DFT results

Formula & Symmetry & Case & Functional & Remark & Result & measured \\
\hline
monoclinic TaNbO$_{5}$ & P2/m & - & DFT (r2SCAN) & doubtful: it includes the strain energy of another functional's geometry & formation energy -2.83 eV/atom & - \\
cubic CoCu$_{2}$ & Fm$\bar{3}$m & - & MEAM (force field) & - & shear modulus (Hill average) 49.22 GPa; Young's modulus (Hill average) 127.6 GPa; elastic constant C11 162.2 GPa; elastic constant C12 75.12 GPa; elastic constant C44 53.41 GPa & - \\
monoclinic C$_{3}$GeSi$_{6}$ & Cm & substitutional Ga on the C site (GaC) (site 1 of 3), on 1 of 9 sublattice sites & DFT (PBEsol) & - & density of states within about 0.4 eV of the Fermi level 0.158 states/eV per atom & - \\
Nb2TiVSe8 & C2/m & - & DFT (PBE) & - & density of states within about 0.4 eV of the Fermi level 0.579 states/eV per atom; spin polarisation near the Fermi level 29.58 %; largest spin moment on one atom 1.401 μB & - \\
ThSi2-type BaGe$_{2}$ & - & - & DFT (PBEsol) & - & density of states within about 0.2 eV of the Fermi level 0.372 states/eV per atom & - \\
tetragonal RhCoAl$_{2}$ & P4/mmm & (110) slab, 6.2 Å slab & DFT (PBE) & doubtful & spin polarisation near the Fermi level -12.73 % & - \\
tetragonal YOI & P4/nmm & two-dimensional (2D) nanosheet, 3 monolayers & SevenNet-l3i5+D3(BJ) (machine-learned potential) & - & cleavage energy 0.29 J/m2 & - \\
CsCl-type NiAl & - & substitutional Zn on the Ni site (ZnNi), on 1 of 16 sublattice sites & DFT (PBEsol) & doubtful: it includes the strain energy of another functional's geometry & substitution energy 1.53 eV & - \\
triclinic ordered Sn$_{0.25}$Ge$_{0.25}$Si$_{0.5}$O$_{2}$ & P1 & - & DFT (PBE) & - & mean distance from Sn to its 4 nearest neighbours 1.952 Å & - \\
clausthalite (PbSe) & - & neutral vacancy on the Pb sublattice (VPb), cell size N$_{atoms}$ = 32 & PBE0 & - & largest spin moment on one atom 0.091 μB & - \\
AlN & - & neutral vacancy on the Al sublattice (VAl) in a sheet, cell size N$_{atoms}$ = 32 & PBE+D3(BJ) & - & electron affinity 4.94 eV & - \\
tetragonal NaGaSe$_{2}$ & I4/mcm & (101) slab, 7.4 Å slab & optB88-vdW & - & ionization energy 5.41 eV & - \\
cubic TiCo$_{2}$Hg & Fm$\bar{3}$m & (110) slab, 8.6 Å slab & PET-OMat-S (machine-learned potential) & - & surface energy 1.33 J/m2 & - \\
Na2Li2ScNbN4 & Pm & - & PET-OMat-S (machine-learned potential) & - & volume 12.2 Å³/atom & - \\
Sr2InPO6 & Fm-3m & (110) surface, 8.2 Å film & HSE06@PBE & - & electron affinity 4.68 eV & - \\
wurtzite BeO & P63mc & (11-20) surface, 10.8 Å film & DFT (PBE) & doubtful: it includes the strain energy of another functional's geometry & surface energy 1.77 J/m2 & - \\
TiPtSe2Te2 & Pm & sheet, 2 layers & r2SCAN+rVV10 & doubtful & work function 4.41 eV & - \\
orthorhombic NbPS & Immm & neutral vacancy on the Nb sublattice (VNb), cell size N$_{atoms}$ = 30 & DFT (PBEsol) & - & mean outward shift of the defect site's first shell of neighbours -0.019 Å; largest shift of a host atom 0.095 Å & - \\
rhombohedral Ag & R$\bar{3}$m & (0001) slab, 14.6 Å slab & EAM (force field) & - & surface energy 0.90 J/m2 & Ag (Fm-3m): mean surface energy 1.14 J/m² \\
trigonal ordered Sn$_{1.5}$Ge$_{0.5}$C & P3m1 & (11$\bar{2}$0) slab, 7.5 Å slab & DFT (PBEsol) & - & mean distance to the nearest neighbour 2.227 Å; distance between the film's outermost nuclei 7.131 Å; shortest distance between two atoms 2.104 Å & - \\
SnSi3C2Ge2 & P3m1 & In substituting for Sn, 1 in 4 & DFT (r2SCAN) & - & substitution energy -0.50 eV & - \\
hexagonal Cd$_{2}$Mn$_{3}$O$_{8}$ & P6$_{3}$mc & substitutional N on the O site (NO) (next to 3 Mn), on 1 of 16 sublattice sites & PBEsol+U & doubtful & net spin moment of the cell 17 μB; largest spin moment on one atom 3.188 μB & - \\
wurtzite CdTe & P63mc & (11-20) surface, 7.0 Å film & RPBE+D3 & - & ionization energy 5.41 eV & CdTe (F-43m): ionisation energy 5.7 eV \\
Mg6Sb3As & R-3m & - & DFT (PBEsol) & - & density 3.559 g/cm³; mean distance to the nearest neighbour 2.732 Å; lattice constant a 9.045 Å; lattice constant c 11.58 Å; mean distance from Sb to its 6 nearest neighbours 2.856 Å & - \\